## La on Si's site in a stack of amorphous HfO2 and amorphous SiO2 between TiN(001) electrodes with 1.7 more O per nm², 3.5 Å from the electrode's outer plane at interface 2 (with the amorphous SiO2), in the amorphous SiO2, at a site bonded to 4 O, 8.6×10¹³ per cm²
PBEsol results
remark: one site in one model; the defect moves or rebonds away from this site; includes another atom's leaving its site; only its sign was checked against measurements
shift of the electron barrier (positive if the effective work function rises): 0.63 eV

## Y on Hf's site in a stack of amorphous HfO2 between TiN(001) electrodes, 2.4 Å from the electrode's outer plane at interface 1, at a site bonded to 1 N + 5 O, 8.6×10¹³ per cm²
LAK results
remark: one site in one model; another form of the defect shifts it differently; only its sign was checked against measurements
shift of the electron barrier (positive if the effective work function rises): 0.34 eV